DFT results

Task: estimate the DD-r2SCAN result for a niobium-for-zirconium substitution in monoclinic zirconium dioxide (total magnetic moment 0 μB for q = +1 and 1 μB for q = 0) (remark: such values missed their lab check).
Answer: PL band width W(0 K) for electron capture by the +1 state 0.59 eV

Task: estimate the DFT (r2SCAN) result for substitutional antimony adjacent to a silicon interstitial in silicon (total magnetic moment 1 μB for q = 0 and 0 μB for q = -1) (remark: it has rearranged away from the named sites; such values missed their lab check).
Answer: PL band width W(0 K) for electron capture by the 0 state 0.06 eV and emission linewidth at 0 K for hole capture by the -1 charge state 0.06 eV

Task: estimate the hybrid DFT (HSE06) result for a fluorine-for-nitrogen substitution adjacent to a germanium-for-gallium substitution in gallium nitride (total magnetic moment 1 μB for q = +2 and 0 μB for q = +1) (remark: one charge is never the lowest (negative U); the pair isn't bound at some charges; such values missed their lab check).
Answer: PL band width W(0 K) for electron capture by the +2 state 0.45 eV

Q: What does DD-r2SCAN give for a silver-for-silicon substitution in 3C-silicon carbide (total magnetic moment 2 μB for q = -1 and 1 μB for q = -2) (remark: the spin is unsure; such values missed their lab check)?
A: The emission linewidth at 0 K for hole capture by the -2 charge state is 0.33 eV.

Task: estimate the HISS result for a hafnium-for-silicon substitution adjacent to a magnesium-for-silicon substitution in β-silicon nitride (total magnetic moment 1 μB for q = -1 and 0 μB for q = -2) (remark: such values missed their lab check).
Answer: PL band width W(0 K) for electron capture by the -1 state 0.62 eV and emission linewidth at 0 K for hole capture by the -2 charge state 0.58 eV

Task: estimate the HISS result for a carbon-for-oxygen substitution adjacent to a lanthanum-for-hafnium substitution in baddeleyite-type hafnia (at the O site with 3 Hf neighbors (average distance 2.08 Å), spin moment 0 μB in the +3 charge state and 1 μB in the +2 charge state) (remark: it has rearranged away from the named sites; the host also self-traps holes; such values missed their lab check).
Answer: emission linewidth at 0 K for hole capture by the +2 charge state 0.66 eV

Q: What does DFT (r2SCAN) give for vanadium (V, which isn't a vacancy) on C's site in C (space group Fd-3m) (net spin 1 μB at charge 0 and 2 μB at charge -1) (remark: such values missed their lab check)?
A: The PL band width W(0 K) for electron capture by the 0 state is 0.15 eV and the emission linewidth at 0 K for hole capture by the -1 charge state is 0.14 eV.

Task: estimate the HISS result for a carbon-for-nitrogen substitution adjacent to an aluminum vacancy defect in aluminum nitride (net magnetization 0 μB (q = 0), 1 μB (q = -1), metastable geometry for q = 0) (remark: one charge is never the lowest (negative U); the same atoms are lower as another defect; a lower electronic state was found; such values missed their lab check).
Answer: PL band width W(0 K) for electron capture by the 0 state 0.52 eV

Task: estimate the hybrid DFT (HSE06) result for a vanadium-for-silicon substitution in disilicon dinitride oxide (space group Cmc21) (total magnetic moment 0 μB for q = +1 and 1 μB for q = 0) (remark: such values missed their lab check).
Answer: PL band width W(0 K) for electron capture by the +1 state 0.62 eV

Task: estimate the DD-r2SCAN result for an arsenic vacancy defect in aluminum arsenide (total magnetic moment 0 μB for q = +3 and 1 μB for q = +2) (remark: one charge is never the lowest (negative U); such values missed their lab check).
Answer: PL band width W(0 K) for electron capture by the +3 state 0.18 eV

Q: What does HISS give for Zn on Al's site in alpha-Al2O3 (space group R-3c) (net spin 1 μB at charge 0 and 0 μB at charge -1) (remark: such values missed their lab check)?
A: The PL band width W(0 K) for electron capture by the 0 state is 0.80 eV.

Q: What does DFT (r2SCAN) give for a nitrogen-for-oxygen substitution in hexagonal lanthana (total magnetic moment 2 μB for q = +3 and 1 μB for q = +2) (remark: one charge is never the lowest (negative U); such values missed their lab check)?
A: The PL band width W(0 K) for electron capture by the +3 state is 0.45 eV.

Q: What does DD-r2SCAN give for Hf on In's site next to a vacancy of Ga in InGaZnO4 (space group P2/m) (with its cations ordered, on the In site with 6 O neighbours at a mean 2.19 Å, net spin 1 μB at charge -1 and 0 μB at charge -2) (remark: such values missed their lab check)?
A: The emission linewidth at 0 K for hole capture by the -2 charge state is 0.44 eV.

Task: estimate the HISS result for a copper-for-magnesium substitution in magnesium oxide (total magnetic moment 1 μB for q = 0 and 0 μB for q = -1) (remark: such values missed their lab check).
Answer: PL band width W(0 K) for electron capture by the 0 state 0.78 eV and emission linewidth at 0 K for hole capture by the -1 charge state 0.74 eV

Q: What does HISS give for a fluorine-for-oxygen substitution in cubic yttria (space group Ia-3) (total magnetic moment 0 μB for q = +1 and 1 μB for q = 0) (remark: the host also self-traps holes; such values missed their lab check)?
A: The emission linewidth at 0 K for hole capture by the 0 charge state is 0.58 eV.

Q: What does HISS give for a nitrogen vacancy defect in hexagonal boron nitride (total magnetic moment 0 μB for q = +1 and 1 μB for q = 0) (remark: such values missed their lab check)?
A: The PL band width W(0 K) for electron capture by the +1 state is 0.39 eV and the emission linewidth at 0 K for hole capture by the 0 charge state is 0.62 eV.